Simulation summary

compound & method & remark & work function of the separated electrode [eV] & work of adhesion W$_{ad}$ for rigid separation [J/m²] \\
\hline
Al$_{3}$Ni gate on a-HfO$_{2}$ & r2SCAN & a learned potential made the glass & 4.15 & 1.76 \\
Ga3Y on amorphous ZrO2 & r2SCAN & a learned potential made the glass & 3.11 & 1.89 \\
Tc$_{3}$Ir gate on a-HfO$_{2}$ & r2SCAN & a learned potential made the glass & 4.30 & 2.48 \\
Sb$_{3}$Hf gate on a-ZrO$_{2}$ & r2SCAN & a learned potential made the glass & 4.05 & 1.36 \\
Bi$_{3}$Au gate on a-HfO$_{2}$ & r2SCAN & a learned potential made the glass & 4.05 & 0.221 \\
MgPb on amorphous Al2O3 & r2SCAN & a learned potential made the glass & 3.53 & 1.23 \\
AlSr gate on a-ZrO$_{2}$ & r2SCAN & a learned potential made the glass & 2.68 & 2.37 \\
Sc gate on a-HfO$_{2}$ & r2SCAN & a learned potential made the glass & 3.22 & 4.46 \\
CuMo gate on a-ZrO$_{2}$ & r2SCAN & a learned potential made the glass & 4.11 & 1.75 \\
Ni$_{3}$Pt gate on a-HfSiO$_{4}$ & r2SCAN & a learned potential made the glass & 4.61 & 1.05 \\
Ta$_{3}$Ti gate on a-HfO$_{2}$ & r2SCAN & a learned potential made the glass & 3.74 & 3.64 \\
Mo$_{3}$Cu gate on a-ZrO$_{2}$ & r2SCAN & a learned potential made the glass & 4.14 & 2.34 \\